Computed values

1. InGaSc2N4 (R3m): HISS theoretical band gap 3.0 eV
2. Ag2O3 (Fdd2), +3% uniaxial strain along [001], other dimensions held: r2SCAN meta-GGA theoretical band gap 0.7 eV
3. PtCuZn (No. 107): r2SCAN meta-GGA theoretical band gap 0.0 eV
4. NaErO2 (I41/amd): HSE06 hybrid DFT (remark: doubtful) theoretical band gap 5.3 eV
5. PbHg₂ZnTe₄ (No. 25): evGW0@r2SCAN theoretical band gap 0.8 eV
6. Hf₂TiSiC₄ (No. 156), at 2 GPa: DFT-LDA theoretical band gap 0.7 eV
7. CoPdPt₂N (No. 123): HSE06 hybrid DFT theoretical band gap 0.0 eV
8. Pb₂Ge₂SeSTe₂ (No. 6): HSE06 hybrid DFT (remark: doubtful: the cells may differ in a second way, such as a distortion that only some of them made, so their differences needn't come from the stated change) theoretical band gap 1.3 eV